- film of post-perovskite CaPtO$_3$ (011) on orthorhombic PtO$_2$ (110): r2SCAN+rVV10 separation work 2.14 J/m2, shortest interfacial contact distance 2.06 Å, dipole-induced potential shift at the interface -1.42 eV
- Mo (110) on spinel-structured MgAl$_2$O$_4$ (001): r2SCAN+rVV10 (remark: this method failed a lab check: a work of adhesion's change between two substrates) ideal work of separation (W$_{sep}$) 1.03 J/m2, work of adhesion (lesser of the work of separation and twice the metal surface energy) 1.03 J/m2, angle of contact 134 deg
- film of rhombohedral LiRhO$_2$ (10$\bar{1}$4) on orthorhombic PtGeSe (010): r2SCAN+rVV10 separation work 1.13 J/m2, shortest interfacial contact distance 2.34 Å, dipole-induced potential shift at the interface -1.02 eV
- film of cubic AlAs (110) on cubic CuBr (110): r2SCAN+rVV10 separation work 1.05 J/m2, shortest interfacial contact distance 2.29 Å, dipole-induced energy shift at the interface 0.23 eV
- film of hexagonal WSe$_2$ (0001) on hexagonal Al$_5$C$_3$N (0001): r2SCAN+rVV10 separation work 0.54 J/m2, shortest interfacial contact distance 2.86 Å, dipole-induced potential shift at the interface -0.13 eV
- CuAu (101) on TiO$_2$ (101) (anatase type): r2SCAN+rVV10 (remark: this method failed a lab check: a work of adhesion's change between two substrates) ideal work of separation (W$_{sep}$) 0.62 J/m2, work of adhesion (lesser of the work of separation and twice the metal surface energy) 0.62 J/m2, angle of contact 124 deg
- film of orthorhombic SrSn (010) on cubic TaC (100): r2SCAN+rVV10 separation work 0.97 J/m2, shortest interfacial contact distance 2.82 Å, work function difference (film minus the substrate) -1.46 eV
- AgMg(110) on SiC(10−10) (4H structure): r2SCAN+rVV10 (remark: this method failed its lab check) ideal work of separation (W$_{sep}$) 2.31 J/m2, work of adhesion (lesser of the work of separation and twice the metal surface energy) 2.18 J/m2, angle of contact 0 deg
- P21/m TaSe3(10-1) on Pm-3m NdB6(111): r2SCAN+rVV10 separation work 0.48 J/m2, shortest interfacial contact distance 2.16 Å, work function difference (film minus the substrate) 0.98 eV
- film of cubic InSb (100) on B1 LiF (100): r2SCAN+rVV10 separation work 0.25 J/m2, shortest interfacial contact distance 2.61 Å, dipole-induced potential shift at the interface 0.95 eV
- film of cubic HfN (100) on CsCl-type TbMg (110): r2SCAN+rVV10 separation work 2.36 J/m2, shortest interfacial contact distance 2.35 Å, work function difference (film minus the substrate) -1.50 eV
- film of orthorhombic Sn$_2$S$_3$ (001) on rhombohedral Sb$_2$Te$_3$ (0001): r2SCAN+rVV10 separation work 0.25 J/m2, shortest interfacial contact distance 3.56 Å, dipole-induced potential shift at the interface 0.19 eV
- film of tetragonal TlInTe$_2$ (110) on orthorhombic CaH$_2$ (001): r2SCAN+rVV10 separation work 0.46 J/m2, shortest interfacial contact distance 2.47 Å, dipole-induced potential shift at the interface 0.47 eV
- film of hexagonal InGaO$_3$ (0001) on InSe (0001) [P6$_3$/mmc]: r2SCAN+rVV10 separation work 0.29 J/m2, shortest interfacial contact distance 3.03 Å, dipole-induced potential shift at the interface 0.61 eV
- film of tetragonal Ni$_2$B (110) on cubic Laves phase PrMg$_2$ (111): r2SCAN+rVV10 separation work 3.62 J/m2, shortest interfacial contact distance 2.52 Å, work function difference (film minus the substrate) 1.56 eV
- film of tetragonal Ta$_3$B$_2$ (100) on orthorhombic Sb$_2$Se$_3$ (100): r2SCAN+rVV10 (remark: this method failed a lab check: work of separation) separation work 2.72 J/m2
- film of tetragonal MoSi$_2$ (001) on monoclinic HfO$_2$ (10$\bar{1}$): r2SCAN+rVV10 (remark: this method failed a lab check: work of separation) separation work 1.52 J/m2
- film of orthorhombic GeAsSe (001) on bixbyite Dy$_2$O$_3$ (110): r2SCAN+rVV10 separation work 0.46 J/m2, shortest interfacial contact distance 1.83 Å, dipole-induced potential shift at the interface 1.05 eV
- Cmcm NbB(010) on Fm-3m NdS(100): r2SCAN+rVV10 separation work 1.96 J/m2, shortest interfacial contact distance 2.48 Å, work function difference (film minus the substrate) 1.89 eV
- I4/mmm Ca4As2O(001) on Fm-3m PbSe(100): r2SCAN+rVV10 separation work 1.13 J/m2, shortest interfacial contact distance 2.82 Å, dipole-induced potential shift at the interface -1.21 eV
- film of cubic LaB$_6$ (111) on orthorhombic BaCO$_3$ (100): r2SCAN+rVV10 (remark: this method failed a lab check: work of separation) separation work 0.58 J/m2
- I4/mmm Pa(110) on P63/mmc Sm(0001): r2SCAN+rVV10 separation work 2.43 J/m2, shortest interfacial contact distance 3.10 Å, work function difference (film minus the substrate) 0.37 eV
- film of face-centered cubic Pt (100) on B1 TbTe (100): r2SCAN+rVV10 separation work 3.31 J/m2, shortest interfacial contact distance 2.65 Å, work function difference (film minus the substrate) 2.52 eV
- film of orthorhombic Si$_2$N$_2$O (110) on cubic Ca$_3$BiN (110): r2SCAN+rVV10 separation work 1.84 J/m2, shortest interfacial contact distance 1.67 Å, dipole-induced potential shift at the interface 2.06 eV